Computed values

According to RPBE//rev-vdW-DF2, SiCl3CH2CHCH2* → CH2CHCH2* + SiCl3* over the Si-terminated (011) facet of PtSi (b < a < c) (remark: not checked against measurements) has a reaction energy (each species adsorbed separately) of -0.29 eV.
According to HSE06 (relaxed in HSE06), interstitial H in amorphous In-Zn oxide (In:Zn = 1:1) (mean over sites) (remark: a learned potential made the glass; probably too shallow; leaves out levels buried in the valence band, so may be too shallow; some of its traps are shallow in r2SCAN, and may ionise in a larger cell) has a filled Kohn-Sham level of H relative to the conduction band minimum (charge -1) of -1.59 eV.
At the CCSD(T)//ωB97X-D3(BJ) level, the GeCl2(NH2) + Cl channel of gas-phase GeCl3(NH2) dissociation (remark: not checked against measurements) shows a bond dissociation energy at 0 K of 3.91 eV.
At the r2SCAN-D4/SMD//B3LYP-D4 level, the Si-N bond-breaking reaction in wet etching of silicon nitride (modeled as a Si(OH)3-NH2 cluster) by aqueous HF2⁻ with NH4⁺ (3 further explicit waters, etchant at 1 mol/L, its parts already together, associative path) (remark: this method missed its lab check; the change with temperature is unreliable; ωB97M-V's Si-N barriers are far below those from measured etch rates) shows a log10 of the Eyring rate per bond in s⁻¹ (80 °C, 1 mol/L of preassociated etchant) of 9.9.
At the r2SCAN-D4//ωB97X-D3(BJ) level, dissociative ionization of gas-phase CoOCl by electron impact to give CoO⁺ + Cl + 2e⁻ (remark: not checked against measurements) shows a thermochemical threshold energy at 0 K of 12.90 eV.
According to r2SCAN+rVV10, the reaction GeH4(g) + H* → GeH3* + H2(g) (exchange with a surface group; the molecule's Ge atom gives one of its own H atoms to the leaving group, and takes the surface's) at a surface Si atom on H-terminated Si(001)-(2×1) with a subsurface C neighbour (one atom, just below the reaction site) (2.36 nm² cell) (remark: not checked against measurements) has an adsorption energy before reaction (negative if bound) of -0.20 eV, a reaction energy (from the separated reactants to the separated products) of -0.26 eV, a reaction energy (from the separated reactants to the adsorbed products, before desorption) of -0.29 eV and a desorption energy of the gaseous product of 0.03 eV.
According to r2SCAN+rVV10//rev-vdW-DF2, the CH3O(ads) layer on TiSi(210) (Si-term., b < c < a) (0.97 nm² cell) (remark: not checked against measurements; the surface itself rearranges; at best metastable in rev-vdW-DF2) has a mean formation energy per adsorbate (12.3 per nm², against CH4(g), H2O(g) and H2(g)) of 0.68 eV.
At the r²SCAN level, sphalerite-structure Al0.67Sc0.33N:Lu (4.17 at.% of cations) (stress-free, one quasi-random Al30Sc16Lu2N48 cell) (remark: not checked against measurements) shows an energy relative to the wurtzite phase of 119.0 meV per formula unit.
At the r2SCAN-D4//ωB97X-D3(BJ) level, the gas-phase dissociative electron attachment e⁻ + GeMe3(OSiH3) → GeMe3⁻ + SiH3O (remark: not checked against measurements) shows a thermochemical threshold energy at 0 K of 3.45 eV.
At the r²SCAN level, Sb replacing Al (SbAl) in alpha-aluminum oxide (net spin 0 μB at charge +2 and 1 μB at charge +1) (remark: one charge is never the lowest (negative U); such values missed their lab check) shows an emission width at 0 K (electron capture at charge +2) of 0.79 eV and an emission width at 0 K (hole capture at charge +1) of 0.73 eV.
According to RPBE on rescaled rev-vdW-DF2 geometries, substitutional O at a site 4.6 Å below the Ta(110) surface (O relaxes off the site) (remark: the same calculation in rev-vdW-DF2 missed its lab check on pure metals) has a substitution energy (O taken from gaseous H2O minus H2, Ta returned to solid Ta) of 0.92 eV.
According to r2SCAN ΔSCF, a random atom in amorphous In-Zn oxide (In:Zn = 1:5) (defect-free) (remark: not checked against measurements; a learned potential made the glass) has a core-level Zn 2p binding-energy shift (relative to its element's mean in the defect-free film, lowest of 4 sites) of -0.19 eV, a core-level Zn 2p binding-energy shift (relative to its element's mean in the defect-free film, highest of 4 sites) of 0.25 eV and a scatter (1σ) of the core-level Zn 2p binding-energy shift (over 4 sites) of 0.19 eV.